Calculated properties

Ti substituting for Zn (TiZn) in zinc-blende ZnS (net magnetization 0 μB (q = +2), 1 μB (q = +1)) was studied in HISS, where its configuration-coordinate difference ΔQ between the q = +2 and q = +1 equilibrium geometries equals 2.08 amu^½ Å and its largest atomic displacement between the +2 and +1 charge states equals 0.10 angstrom.
A Ca–vacancy defect pair (CaZr–VO) in monoclinic ZrO2 (charge +1, spin 1/2, on the O site with 3 Zr at a mean 2.09 Å, about C1 symmetry, nucleus: O with 3 Zr at 2.03 to 2.17 Å, 2.96 Å from the atom with the most spin) was studied in DFT-HSE06 (remark: this charge is never the stable one), where its isotropic part of the ¹⁷O hyperfine tensor equals -2.90 MHz, its axial component of the ¹⁷O hyperfine tensor, (A∥ − A_iso)/2 equals -3.63 MHz, its ¹⁷O quadrupole coupling constant equals -0.87 MHz, its asymmetry parameter η equals 0.68, its Voronoi spin population of the atom equals 0.019 electrons and its PAW-sphere s spin population of the atom equals 0.001 electrons.